Within r2SCAN, AgCaSb in Pnma is found to have a maximum phonon frequency of 211 cm⁻¹, a mean vibrational frequency of 114 cm⁻¹, a Debye temp. (from avg. phonon frequency) of 218 K, a largest gap in the phonon spectrum of 0 cm⁻¹, an energy of zero-point lattice vibrations of 21.1 meV per atom and a specific heat cv at 298 K of 0.269 J/g·K.
Within r2SCAN, ordered YSb0.2P0.8 in R-3m is found to have a plasma frequency ωp of 2.3 eV, a root-mean-square Fermi velocity of 0.58 ×10⁶ m/s, a N(EF) for both spins of 0.14 per eV per atom, an electron-phonon coupling parameter λep of 0.16, an electron-phonon coupling parameter for transport of 0.17 and a phonon energy at which the cumulative transport electron-phonon coupling reaches half its total of 18 meV.